* monoclinic HfO₂ [P2₁/c, No. 14], Hf-site Mg next to Hf-site Sn (Mg_Hf–Sn_Hf), charge -1, spin 1/2, about C1 symmetry, nucleus: O with 3 Hf at 2.03 to 2.16 Å, 2.81 Å from the atom with the most spin: HSE06 hybrid DFT (remark: this charge is never the stable one) ¹⁷O HFC principal value A_ii (lowest in magnitude) -0.17 MHz, intermediate-magnitude principal value of the ¹⁷O hyperfine tensor -0.51 MHz, oxygen-17 hyperfine interaction tensor eigenvalue farthest from zero -20.2 MHz, core-polarization contribution to the ¹⁷O isotropic hyperfine coupling constant 5.47 MHz
* theta-Al₂O₃, O-site N next to H in an interstitial position (N_O–Hᵢ), charge -1, spin 1/2, on the O site with 3 Al at a mean 1.83 Å, about Cs symmetry, nucleus: O with 3 Al at 1.78 Å, 2.93 Å from the atom with the most spin: HSE06 hybrid DFT (remark: this charge is never the stable one) ¹⁷O HFC principal value A_ii (lowest in magnitude) -116 MHz, intermediate-magnitude principal value of the ¹⁷O hyperfine tensor -117 MHz, oxygen-17 hyperfine interaction tensor eigenvalue farthest from zero -143 MHz, core-polarization contribution to the ¹⁷O isotropic hyperfine coupling constant 4.90 MHz